DFT results

Crystal, Symmetry, System, Method, Remark, Result
rhombohedral Al5 Co2, "R-3m, No. 166", ferromagnetic (11-20) sheets with alternating magnetization, mTASK, -, D(E) averaged from about 0.4 eV below to about 0.4 eV above EF 0.401 states/eV per atom; largest local magnetic moment (spin contribution) 1.197 μB
trigonal C1 Cr4 Ge2 N1, "P-3m1, No. 164", non-spin-polarized, v2-sregTM, -, D(E) averaged from about 0.4 eV below to about 0.4 eV above EF 1.028 states/eV per atom
orthorhombic Cu2 Ge1 S1 Te3 Zn1, "Amm2, No. 38", under an applied pressure of 6 GPa, r²SCAN, -, D(E) averaged from about 0.4 eV below to about 0.4 eV above EF 0.258 states/eV per atom
monoclinic Se8 Sn3 W1, "P2/m, No. 10", -, r2SCAN+rVV10, -, D(E) averaged from about 0.4 eV below to about 0.4 eV above EF 0.230 states/eV per atom
orthorhombic In2 N3 Ti1, "Cmmm, No. 65", -, LDA, -, D(E) averaged from about 0.4 eV below to about 0.4 eV above EF 0.360 states/eV per atom
orthorhombic Al8 C1 N4 S2 Si1, "Amm2, No. 38", "uniaxial strain ∥ [100]: -4.5%, transverse dimensions constant", MS0, -, D(E) averaged from about 0.4 eV below to about 0.4 eV above EF 0.098 states/eV per atom
orthorhombic Co4 Ge1 Mn3, "Fmmm, No. 69", -, r²SCAN, -, D(E) averaged from about 0.4 eV below to about 0.4 eV above EF 0.655 states/eV per atom; largest local magnetic moment (spin contribution) 3.162 μB
NiPt3Si8, Pm-3m, -, GGA-PBEsol, -, D(E) averaged from about 0.4 eV below to about 0.4 eV above EF 0.327 states/eV per atom
triclinic C4 F2 In1 S2, "P-1, No. 2", -, r2SCAN+rVV10, -, D(E) averaged from about 0.4 eV below to about 0.4 eV above EF 0.100 states/eV per atom
Ge5Si4C3, Pm, +3.6% shear strain between [001] and [010], r²SCAN, -, D(E) averaged from about 0.4 eV below to about 0.4 eV above EF 0.071 states/eV per atom; strain energy Es 4.970 meV/atom; τ 2.704 GPa
Ba3Bi2O7, I4/mmm, +1% biaxial strain in the (001) plane, r²SCAN, -, D(E) averaged from about 0.4 eV below to about 0.4 eV above EF 0.135 states/eV per atom; strain energy Es 2.017 meV/atom; mean in-plane stress σ∥ (positive = tensile) 1.914 GPa
tetragonal Ba1 Ca1 Fe1 Se6 Sr1, "P4_2/mmc, No. 131", -, r²SCAN, -, D(E) averaged from about 0.4 eV below to about 0.4 eV above EF 0.678 states/eV per atom; spin polarization P close to the Fermi level -35.26 %; largest local magnetic moment (spin contribution) 2.452 μB
monoclinic Al2 As1 Ga1 In3 N5, "Cm, No. 8", -0.5% [010] uniaxial strain, GGA-PBEsol, -, D(E) averaged from about 0.4 eV below to about 0.4 eV above EF 0.093 states/eV per atom; strain energy Es 0.210 meV/atom; uniaxial normal stress (compression negative) -0.784 GPa
MnIrO4, P21, on the lattice of MnCoO4, r2SCAN+D3(BJ), -, D(E) averaged from about 0.4 eV below to about 0.4 eV above EF 0.392 states/eV per atom; spin polarization P close to the Fermi level -2.20 %; largest local magnetic moment (spin contribution) 2.618 μB
Ga5AlN3As3, P3m1, -, BEEF-vdW, -, D(E) averaged from about 0.4 eV below to about 0.4 eV above EF 0.110 states/eV per atom
orthorhombic Mo1 Nb2 S8 Zr1, "Imm2, No. 44", -, r2SCAN+D3(BJ), -, D(E) averaged from about 0.4 eV below to about 0.4 eV above EF 0.612 states/eV per atom
orthorhombic Ge1 Pt1 W1, "Pnma, No. 62", -, LDA, -, D(E) averaged from about 0.4 eV below to about 0.4 eV above EF 0.644 states/eV per atom
hexagonal Al3 Cu1 Li1 Ni1 Zr3, "P-62c, No. 190", under an applied pressure of 12 GPa, GGA-PBEsol, -, D(E) averaged from about 0.4 eV below to about 0.4 eV above EF 0.623 states/eV per atom
orthorhombic O2 V1, "Cmcm, No. 63", -, mBEEF, "doubtful: the cells may be in different spin or electronic states, so their differences needn't come from the stated change", D(E) averaged from about 0.4 eV below to about 0.4 eV above EF 0.379 states/eV per atom
monoclinic Hf1 N6 Y5, "C2/m, No. 12", under an applied pressure of 15 GPa, GGA-PBEsol, -, D(E) averaged from about 0.4 eV below to about 0.4 eV above EF 0.115 states/eV per atom
tetragonal Mn1 Ru4 Si3, "I4/mmm, No. 139", using the MnRu4Ge3 cell parameters, r²SCAN, -, D(E) averaged from about 0.4 eV below to about 0.4 eV above EF 0.398 states/eV per atom; largest local magnetic moment (spin contribution) 3.701 μB
trigonal Hf3 P4 Ti1, "P3m1, No. 156", -, TM, -, D(E) averaged from about 0.4 eV below to about 0.4 eV above EF 0.313 states/eV per atom
tetragonal Ba1 Cu2 Nb2 O7, "I4/mmm, No. 139", -, r²SCAN, -, D(E) averaged from about 0.4 eV below to about 0.4 eV above EF 0.587 states/eV per atom
orthorhombic Hf1 Ni4 V1, "Pmmn, No. 59", -, HSE, -, D(E) averaged from about 0.4 eV below to about 0.4 eV above EF 0.357 states/eV per atom